Calculated properties

clean Si(001)-2×1, strained by −1.5% in its plane, neutral Sn atom on Si's site, 2.29 nm² cell | RPBE//r2SCAN+rVV10 (remark: r2SCAN+rVV10 missed its lab check) | segregation energy from the ninth to the sixth atomic layer, negative if favourable -0.02 eV
H-terminated Si(001)-(2×1) under −1.5% in-plane strain, neutral C atom on Si's site, 2.29 nm² simulation cell | rev-vdW-DF2//r2SCAN+rVV10 (remark: r2SCAN+rVV10 missed its lab check) | segregation energy from the ninth to the sixth atomic layer, negative if favourable -0.03 eV
H-covered Si(001)-2×1, strained by −3.0% in its plane, neutral Ge atom on Si's site, 2.22 nm² cell | r2SCAN+rVV10 (remark: this method missed its lab check) | segregation energy from the ninth to the sixth atomic layer, negative if favourable 0.00 eV
Br-covered Si(001)-2×1, neutral P atom on Si's site, 2.36 nm² cell | RPBE//r2SCAN+rVV10 (remark: r2SCAN+rVV10 missed its lab check) | segregation energy from the ninth to the sixth atomic layer, negative if favourable 0.00 eV | segregation energy from the ninth atomic layer to the top atomic layer, with that site's Br gone to the gas as ½ Br2 (negative if favourable) 0.08 eV
chlorine-terminated Si(001)-2×1 surface, neutral Al atom on Si's site, 2.36 nm² simulation cell | r2SCAN+rVV10 (remark: this method missed its lab check) | segregation energy from the ninth to the sixth atomic layer, negative if favourable -0.02 eV | segregation energy from the ninth atomic layer to the top atomic layer, with that site's Cl gone to the gas as ½ Cl2 (negative if favourable) 1.50 eV
clean Si(001)-(2×1), neutral Sb atom on Si's site, 2.36 nm² simulation cell | RPBE//r2SCAN+rVV10 (remark: r2SCAN+rVV10 missed its lab check) | segregation energy from the ninth to the sixth atomic layer, negative if favourable -0.12 eV
biaxially strained (−3.0%) clean Ge(001)-(2×1), neutral B atom on Ge's site, 1.20 nm² simulation cell | HSE06-D3(BJ)//r2SCAN+rVV10 (remark: r2SCAN+rVV10 missed its lab check) | segregation energy from the ninth to the sixth atomic layer, negative if favourable -0.02 eV
chlorine-terminated Si(001)-2×1 surface, neutral Bi atom on Si's site, 2.36 nm² simulation cell | r2SCAN+rVV10 (remark: this method missed its lab check) | segregation energy from the ninth to the sixth atomic layer, negative if favourable 0.01 eV | segregation energy from the ninth atomic layer to the top atomic layer, with that site's Cl gone to the gas as ½ Cl2 (negative if favourable) -0.10 eV